{"compound": "rhombohedral Ag3CuS2", "space_group": "R-3m, rhombohedral", "method": "r²SCAN+rVV10", "CBM effective mass [m₀]": 0.41}
{"compound": "L21 Au2MnAl", "method": "r2SCAN", "saturation magnetic polarisation Js [T]": 0.75, "spin polarization at EF [%]": -31, "lab value": "saturation magnetisation = 0.406 T (0 K)"}
{"compound": "orthorhombic MnUO4", "space_group": "Imma, orthorhombic", "method": "r²SCAN+U", "c-axis hole effective mass [m₀]": 0.79, "b-axis hole effective mass [m₀]": 1.7, "hole effective mass along the a axis [m₀]": 3.2}
{"compound": "monoclinic Sc2Fe2C3", "space_group": "C2/m, monoclinic", "method": "r2SCAN", "average Sc Bader charge [e]": 1.67, "average Fe Bader charge [e]": 0.65, "average C Bader charge [e]": -1.55}
{"compound": "TmCuSb2", "space_group": "P4/nmm", "method": "r2SCAN", "number of 5d electrons per thulium atom in filled states": 2.3, "Tm 5d-band center vs. EF (occupied states) [eV]": -3.08, "number of 3d electrons per copper atom in filled states": 9.8, "Cu 3d-band center vs. EF (occupied states) [eV]": -3.29, "number of 5s electrons per antimony atom in filled states": 1.6, "Sb 5s-band center vs. EF (occupied states) [eV]": -9.77}
{"compound": "monoclinic ZrTaNb4", "space_group": "C2/m, monoclinic", "method": "r2SCAN", "E_f [eV per atom]": 0.05}
{"compound": "Mn3SbO8", "space_group": "P63mc", "method": "r²SCAN+U", "Mn 3d partial density of states at the Fermi level per eV per Mn atom": 0.42, "Sb 5s partial density of states at the Fermi level per eV per Sb atom": 0.016, "Sb 5p partial density of states at the Fermi level per eV per Sb atom": 0.071, "O 2p partial density of states at the Fermi level per eV per O atom": 0.15}
{"compound": "rhombohedral SrLa2Ir9", "space_group": "R-3m, rhombohedral", "method": "r2SCAN", "E_f [eV per atom]": -0.46}
{"compound": "Hf2IrPd", "space_group": "Cmcm", "system": "193Ir Mössbauer spectrum", "method": "r2SCAN", "Ir isomer shift relative to Ir metal [mm/s]": 2.57}
{"compound": "CuMoSbO6", "space_group": "P42nm", "method": "r2SCAN", "ΘCW [K]": -341}
{"compound": "rhombohedral Cs2Zn(CO3)2", "space_group": "R-3m, rhombohedral", "method": "r²SCAN+rVV10", "V/N [Å3/atom]": 14.8}
{"compound": "rhombohedral Y2CBr2", "space_group": "R-3m, rhombohedral", "method": "r²SCAN+rVV10 shifted to the HSE06 gap", "calculated absorption onset energy minus bandgap [eV]": 0.08, "absorption threshold for vertical transitions at α = 10 μm⁻¹ [eV]": 1.70, "direct-transition absorption coefficient α(589 nm) [per μm]": 19, "ideal solar cell efficiency for a 0.5 μm thick absorber with direct absorption only [%]": 27.9}